Simulation summary

I4/mmm In(110) on I4/mmm TiAl3(101) was studied in r²SCAN+rVV10, where its work of separation equals 2.24 J/m², its shortest distance across equals 2.77 Å and its contact potential equals -0.351 eV.
Within r²SCAN+rVV10, Pm-3m LaPd3(111) on Fm-3m Ag(111) is found to have a work of separation of 2.39 J/m², a shortest distance across of 2.84 Å and a contact potential of -0.914 eV.
Ia3̄ Sc₂O₃(100) with a Fm3̄m Pt(100) overlayer, fit 3 was studied in r²SCAN+rVV10 (remark: this method failed a lab check: work of separation), where its work of separation equals 1.53 J/m².
Fm3̄m PrH₂(111) with a Pm3̄m Ti₃AlN(111) overlayer was studied in r²SCAN+rVV10, where its work of separation equals 2.21 J/m², its shortest distance across equals 1.97 Å and its contact potential equals 1.76 eV.
Within r²SCAN+rVV10, F4̄3m ZnS(110) with a C2/m Pt₃Si(101̄) overlayer (remark: this method failed a lab check: work of separation) is found to have a work of separation of 1.45 J/m².
Fm3̄m MgSe(100) with a C2/m Ga₂O₃(100) overlayer was studied in r²SCAN+rVV10, where its work of separation equals 0.465 J/m², its shortest distance across equals 2.07 Å and its interface dipole equals -0.0318 eV.
Within r²SCAN+rVV10, Fm-3m Ir(110) on R-3m Ba3As2O8(01-12) (remark: this method failed a lab check: work of separation) is found to have a work of separation of 1.04 J/m².
Within r²SCAN+rVV10, R3̄c NdAlO₃(0001) with a Fm3̄m Ag(111) overlayer, fit 4 (remark: this method failed a lab check: work of separation) is found to have a work of separation of 0.647 J/m².
Within r²SCAN+rVV10, P-43m Cu3TaSe4(110) on Fm-3m CeO2(110) is found to have a work of separation of 0.878 J/m², a shortest distance across of 1.87 Å and an interface dipole of 1.08 eV.
Cc Cu2GeS3(010) on F-43m ZnTe(110) was studied in r²SCAN+rVV10, where its work of separation equals 0.281 J/m², its shortest distance across equals 2.39 Å and its interface dipole equals 0.224 eV.
Within r²SCAN+rVV10, R3̄c Al₂O₃(0001) with a Fdd2 PtF₄(010) overlayer, fit 2 is found to have a work of separation of 0.972 J/m², a shortest distance across of 1.75 Å and an interface dipole of 4.00 eV.
Within r²SCAN+rVV10, P3̄m1 CaI₂(0001) with a Fm3̄m Mg₂Si(111) overlayer is found to have a work of separation of 0.233 J/m², a shortest distance across of 3.17 Å and an interface dipole of 0.428 eV.
Within r²SCAN+rVV10, I4̄2d ZnSnP₂(100) with a Fm3̄m BaO(100) overlayer is found to have a work of separation of 0.635 J/m², a shortest distance across of 1.67 Å and an interface dipole of -3.32 eV.
Within r²SCAN+rVV10, Cmcm KCuO₂(010) with a R3̄m Ge₄As₂Te₇(0001) overlayer is found to have a work of separation of 0.172 J/m², a shortest distance across of 3.38 Å and an interface dipole of 1.38 eV.
P6₃/mmc PdTe(101̄0) with a Pnma Cr₃C(010) overlayer was studied in r²SCAN+rVV10, where its work of separation equals 3.31 J/m², its shortest distance across equals 2.54 Å and its contact potential equals -0.282 eV.
P42/mnm FeF2(001) on P-4m2 HgCdTe2(001) [zincblende (100)] was studied in r²SCAN+rVV10, where its work of separation equals 0.591 J/m², its shortest distance across equals 2.76 Å and its interface dipole equals -0.361 eV.